(RPA+rSE)@PBEsol//r²SCAN+rVV10 gives the reaction H(surface) + HI(g) → I(surface) + H2(g) on I-substituted H/4H-SiC(0001) (one H atop each outermost Si, 1.0 H per nm² replaced) (0.98 nm² cell) (remark: r2SCAN+rVV10 missed its lab check on metals; on the hexagonally stacked one of this polytype's two terraces) a mean reaction energy (from zero up to this coverage) of -0.88 eV. HSE06//r²SCAN+rVV10 predicts that the reaction O(g) → O(surface) on Ge(100)-(2×1) with each dimer capped by two H, one per atom, plus 1.6 adsorbed O per nm² (1.28 nm² cell) (remark: r2SCAN+rVV10 missed its lab check on metals; a rebuilt layer, which a real surface needn't reach) has a mean reaction energy (from zero up to this coverage) of -5.20 eV.